Task: estimate the HSE06+D3 result for C<sub>3</sub>NH<sub>5</sub>Br (P-1).
Answer: computed lowest direct bandgap 4.937 eV

Task: estimate the MACE-MPA-0 (machine-learned potential) result for Al<sub>8</sub>P<sub>5</sub>Bi<sub>2</sub>As (Pm).
Answer: aggregate shear-wave velocity V<sub>S</sub> 2.847 km s⁻¹ and Debye temperature from elastic wave velocities 331.9 K